Simulation summary

1. hydrogenated amorphous silicon carbonitride (SiCN:H) with 21% H (modelled as Si46N32C26H28), reaction Si-H + H2 → Si-H + H2 of one molecule with one Si-H bond, at one 1.49 Å bond picked for a low transition state, with the attacked Si bonded to 1 H, 1 N and 2 C, and the leaving H to 1 Si, before the molecule comes: r²SCAN+rVV10 (remark: the glass is a bond-switching model) partial charge of the attacked silicon from Bader analysis 2.63 e, QTAIM charge of the leaving H atom -0.67 e
2. a-Al2SiO5, reaction Si-O + HCl → Si-Cl + H-O of one molecule with one Si-O bond, at one 1.63 Å bond picked as typical, with the attacked Si bonded to 4 O, and the leaving O to 2 Si at an angle of 137° to the bond, at the transition state: r²SCAN+rVV10 (remark: a learned potential made the glass; other bonds change too) partial charge of the attacked silicon from Bader analysis 3.21 e, QTAIM charge of the leaving O atom -1.54 e, q_Bader(Cl of the molecule) -0.71 e, net atomic charge of the transferred H from Bader analysis 0.65 e
3. hydrogenated amorphous silicon (a-Si:H) containing 10% hydrogen (H12Si108 supercell), reaction Si-Si + H2S → Si-SH + H-Si of one molecule with one Si-Si bond, at one 2.45 Å bond picked for a low product, with the attacked Si bonded to 1 H and 3 Si, and the leaving Si to 4 Si at angles of 109°, 119° and 122° to the bond, at the transition state: r²SCAN+rVV10 (remark: a learned potential made the glass; other bonds change too) partial charge of the attacked silicon from Bader analysis 0.86 e, QTAIM charge of the leaving Si atom 0.05 e, q_Bader(S of the molecule) -0.32 e, net atomic charge of the transferred H from Bader analysis -0.23 e
4. carbon-bridged OSG (SiCOH) with bridging CH2:O = 1:3 (model Si32C16O48H32), reaction Si-O + H2S → Si-SH + H-O of one molecule with one Si-O bond, at one 1.64 Å bond picked for a low transition state, with the attacked Si bonded to 3 O and 1 C, and the leaving O to 2 Si at an angle of 135° to the bond, at the transition state: r²SCAN+rVV10 (remark: the glass is a bond-switching model) partial charge of the attacked silicon from Bader analysis 3.00 e, QTAIM charge of the leaving O atom -1.53 e, q_Bader(S of the molecule) -0.59 e, net atomic charge of the transferred H from Bader analysis 0.64 e
5. amorphous MgSiO3, reaction Si-O + H2 → Si-H + H-O of one molecule with one Si-O bond, at one 1.73 Å bond picked as typical, with the attacked Si bonded to 4 O, and the leaving O to 2 Si and 1 Mg at angles of 94° and 158° to the bond, before the molecule comes: r²SCAN+rVV10 (remark: a learned potential made the glass) partial charge of the attacked silicon from Bader analysis 3.22 e, QTAIM charge of the leaving O atom -1.67 e
6. amorphous silicon oxycarbide with 9% C and no H (modelled as Si42C10O64), reaction Si-C + H2S → Si-SH + H-C of one molecule with one Si-C bond, at one 1.89 Å bond picked as typical, with the attacked Si bonded to 2 O and 2 C, and the leaving C to 4 Si at angles of 82°, 112° and 120° to the bond, in the product: r²SCAN+rVV10 (remark: the glass is a bond-switching model) partial charge of the attacked silicon from Bader analysis 2.91 e, QTAIM charge of the leaving C atom -2.08 e, q_Bader(S of the molecule) -0.59 e, net atomic charge of the transferred H from Bader analysis 0.00 e
7. x = 1.5 composition of a-SiOₓ modeled by Si44O66, reaction Si-O + NH3 → Si-NH2 + H-O of one molecule with one Si-O bond, at one 1.63 Å bond picked as typical, with the attacked Si bonded to 4 O, and the leaving O to 2 Si at an angle of 156° to the bond, in the product: r²SCAN+rVV10 (remark: the glass is a bond-switching model) partial charge of the attacked silicon from Bader analysis 3.23 e, QTAIM charge of the leaving O atom -1.50 e, q_Bader(N of the molecule) -1.65 e, net atomic charge of the transferred H from Bader analysis 0.65 e
8. x = 1.75 composition of a-SiOₓ modeled by Si40O70, reaction Si-O + HCl → Si-Cl + H-O of one molecule with one Si-O bond, at one 1.65 Å bond picked for a low transition state, with the attacked Si bonded to 3 O and 1 Si, and the leaving O to 2 Si at an angle of 146° to the bond, in the product: r²SCAN+rVV10 (remark: the glass is a bond-switching model) partial charge of the attacked silicon from Bader analysis 2.19 e, QTAIM charge of the leaving O atom -1.48 e, q_Bader(Cl of the molecule) -0.75 e, net atomic charge of the transferred H from Bader analysis 0.66 e
9. a-Si2N2O, reaction Si-N + CH3OH → Si-OCH3 + H-N of one molecule with one Si-N bond, at one 1.73 Å bond picked for a low transition state, with the attacked Si bonded to 1 O and 3 N, and the leaving N to 3 Si at angles of 93° and 156° to the bond, before the molecule comes: r²SCAN+rVV10 (remark: a learned potential made the glass) partial charge of the attacked silicon from Bader analysis 3.10 e, QTAIM charge of the leaving N atom -2.31 e
10. Si28B24N54C8H10 model of amorphous SiBCN with 8 at.% hydrogen, reaction Si-C + CH3OH → Si-OCH3 + H-C of one molecule with one Si-C bond, at one 1.9 Å bond picked as typical, with the attacked Si bonded to 3 N and 1 C, and the leaving C to 2 B and 2 Si at angles of 99°, 107° and 119° to the bond, before the molecule comes: r²SCAN+rVV10 (remark: the glass is a bond-switching model) partial charge of the attacked silicon from Bader analysis 3.00 e, QTAIM charge of the leaving C atom -2.74 e
11. amorphous Si30B8O72 (borosilicate glass, 4 B : 15 Si), reaction Si-O + H2 → Si-H + H-O of one molecule with one Si-O bond, at one 1.63 Å bond picked for a low transition state and for a low product, with the attacked Si bonded to 4 O, and the leaving O to 1 B and 1 Si at an angle of 137° to the bond, at the transition state: r²SCAN+rVV10 (remark: the glass is a bond-switching model) partial charge of the attacked silicon from Bader analysis 3.21 e, QTAIM charge of the leaving O atom -1.52 e, Bader charge q of the attacking H from the incoming molecule -0.50 e, net atomic charge of the transferred H from Bader analysis 0.44 e